Computed values

Within DFT (r2SCAN), an O atom (bonded to 3 In and 1 Zn; 2.73 Å from the defect) at an O vacancy (charge 0; the missing O was bonded to 3 In; nearest metals In at 1.8 Å, In at 1.9 Å, In at 2.7 Å, Zn at 3.0 Å and Zn at 3.3 Å) in a-In-Zn-O (cation ratio In:Zn = 1:1) (remark: such values missed their lab check; a learned potential made the glass; the sign means little, as η is near 1) is found to have a nuclear quadrupole coupling constant C_Q of ¹⁷O of 2.05 MHz and an electric-field-gradient (EFG) asymmetry η of 0.94. Within ωB97M-V without VV10//ωB97X-D3(BJ), gaseous TaCl5(PH3) (name: pentachloro(phosphine)tantalum) is found to have a dipole moment of 3.77 D. gaseous AsHF2 (name: difluoroarsine) was studied in ωB97M-V//ωB97X-D3(BJ) (remark: not checked against measurements), where its adiabatic ionization potential equals 10.90 eV, its EA_ad equals 0.81 eV and its anion VDE equals 2.93 eV. Within one-shot HSE06 on r2SCAN+rVV10 orbitals and geometries, an M-phase (P21/c) ZrO₂ (010) film with 6 layers of metal ions and vacuum on both sides (H₂O coverage of 2 per 27 Å² on each side) (remark: not checked against measurements; sensitive to the arrangement of H; the k-mesh can miss a band edge) is found to have an IP (surface with the higher vacuum level) of 6.86 eV, an ionisation energy I measured to the lower of the slab's two vacuum levels of 6.32 eV, an electron affinity of the surface with the higher vacuum level of 1.41 eV, an electron affinity (E_vac − EC), lower-E_vac surface of 0.87 eV and a calculated band-gap energy (counting any surface states) of 5.45 eV. Within r2SCAN+rVV10, the etch step (*O)3Si(OH) + H3PO4(g) → (*O)2Si(OH)(OPO(OH)2) + *OH (H3PO4 breaking the Si-O back bond) on α-cristobalite SiO₂(101) surface with 4.9 single silanols/nm² (1.63 nm² surface cell) (remark: charges from the smooth valence density) is found to have a transition-state Bader charge q of the reacting silicon atom of 3.23 e and a transition-state Bader charge q of the reacting hydrogen atom of 0.67 e. Within PBEsol ΔSCF on r2SCAN+rVV10 geometries, a surface Al atom (bonded to 6 Ru and 3 Al, and to O of the adsorbate; level with the adsorbate-free surface's top heavy atom) beside reacted N2O (split into N2 (on Ru) and O (on Al and Ru)) on bare RuAl(110) (coverage 1.00 per nm²) (remark: its lab check passed, but had no case like this; other products may be lower) is found to have an Al 2p3/2 CLS relative to the substrate component of 0.44 eV. RuI* → Ru* + I* on Ru(0001) was studied in RPBE//rev-vdW-DF2 (remark: a pose with a barely broken bond is lower; an earlier saddle may be higher), where its activation energy (Ea) relative to the adsorbed reactant state equals 0.06 eV. interstitial H in a stack of orthorhombic Hf0.5Zr0.5O2 between TiN(111) electrodes with 5.6 more O per nm² (5.6 Å from the electrode's outer plane at interface 1, in the orthorhombic Hf0.5Zr0.5O2, 6.3×10¹³ per cm²) was studied in DFT (r2SCAN) (remark: one site in one model), where its change in the electrode's Bader electron count caused by the defect equals -0.38, its Bader charge of the H atom equals -0.54 e and its closest-neighbor bond length of the H atom, to Zr equals 2 Å.